{"compound": "Pr5Co2B6", "space_group": "R-3m", "method": "r²SCAN", "second-order elastic constant C11 [GPa]": 227, "second-order elastic constant C12 [GPa]": 47.8, "second-order elastic constant C13 [GPa]": 37.9, "second-order elastic constant C33 [GPa]": 123, "second-order elastic constant C44 [GPa]": 45.0, "second-order elastic constant C14 [GPa]": 1.6}
{"compound": "MgAu2Zn", "space_group": "P4/mmm", "method": "r²SCAN", "interband ε2 at 3 eV": 4.0, "interband ε2 at 5 eV": 2.9}
{"compound": "Ba3Al2Si2", "space_group": "Immm", "method": "r²SCAN", "interband ε2 at 3 eV": 14, "interband ε2 at 5 eV": 6.0}
{"compound": "Ta4CoRh", "space_group": "P4/mcc", "method": "r²SCAN", "abs(CQ) for Co [MHz]": 25.5, "highest NQR transition frequency for Co [MHz]": 5.46, "Vzz at the Rh nucleus [×10²¹ V/m²]": -4.45, "asymmetry parameter of the electric field gradient at Rh": 0.00}
{"compound": "Ti2NiB2", "space_group": "P4/mbm", "method": "r²SCAN", "abs(CQ) for Ni [MHz]": 24.7, "highest NQR transition frequency for Ni [MHz]": 12.4, "Vzz at the B nucleus [×10²¹ V/m²]": -0.51, "asymmetry parameter of the electric field gradient at B": 0.67, "abs(CQ) for B [MHz]": 0.499, "highest NQR transition frequency for B [MHz]": 0.268}
{"compound": "YScBr3", "space_group": "C2/m", "method": "HSE", "theoretical electronic band gap [eV]": 1.1}
{"compound": "Cu2ScTe3", "space_group": "C2/m", "method": "r²SCAN+rVV10", "average interband ε₂ between 800 and 2500 nm": 10}
{"compound": "CsKCuCl4", "space_group": "P2_1/m", "method": "r²SCAN+U+rVV10", "per-atom electron population of the occupied Cs(5p) states": 6.0, "normalized first moment of the occupied Cs 5p projected density of states about the VBM [eV]": -6.33, "per-atom electron population of the occupied K(3p) states": 6.0, "normalized first moment of the occupied K 3p projected density of states about the VBM [eV]": -11.70, "per-atom electron population of the occupied Cu(3d) states": 9.3, "normalized first moment of the occupied Cu 3d projected density of states about the VBM [eV]": -3.46}
{"compound": "Au4Zn", "space_group": "I4/m", "method": "r²SCAN", "lightness in the CIE L*a*b* color space": 88, "CIELAB a*": 7, "yellowness (b*)": 29, "CIELAB chroma": 30}
{"compound": "Mg3Pd2Ga", "space_group": "Fd-3m", "method": "r²SCAN", "interband ε2 at 0.5 eV": 95, "interband ε2 at 0.75 eV": 44, "interband ε2 at 1 eV": 26, "interband ε2 at 1.25 eV": 20, "interband ε2 at 1.5 eV": 18, "interband ε2 at 2 eV": 23}
{"compound": "CaMnSb2", "space_group": "P4/nmm", "method": "r²SCAN+rVV10", "relative change in magnetic moment per unit volumetric strain, (dM/M)/(dV/V)": 0.22, "bulk modulus B [GPa]": 43.0}
{"compound": "Li2CoSi2O6", "space_group": "Fdd2", "method": "r²SCAN+U shifted to the HSE06 gap", "real part of the refractive index for E ∥ a at 589 nm": 1.64, "n (E ∥ b, λ = 589 nm)": 1.62, "refractive index nc at 589 nm": 1.63}
{"compound": "EuFe4P12", "space_group": "Im-3", "method": "r²SCAN", "interband ε2 at 0.5 eV": 16, "interband ε2 at 0.75 eV": 12, "interband ε2 at 1 eV": 9.7, "interband ε2 at 1.25 eV": 4.4, "interband ε2 at 1.5 eV": 3.0, "interband ε2 at 2 eV": 7.8}
{"compound": "La2YScO6", "space_group": "P2_1/c", "method": "r²SCAN shifted to the HSE06 gap", "refractive index n (λ → ∞)": 2.00, "high-frequency dielectric constant": 4.01, "n(589 nm)": 2.04, "static electronic birefringence": 0.044, "double refraction for 589 nm light": 0.046, "νd": 43}
{"compound": "Y6Mg23Sn", "space_group": "Fm-3m", "method": "r²SCAN", "real part of the relative permittivity at 633 nm": -7.3, "optical dielectric constant (imaginary part, 633 nm)": 22}
{"compound": "Ca6Cu2Sn", "space_group": "Immm", "method": "r²SCAN", "minimum Cu–Cu interatomic distance [Å]": 2.40, "shortest Ca–Cu distance [Å]": 2.98, "shortest Ca–Sn distance [Å]": 3.25}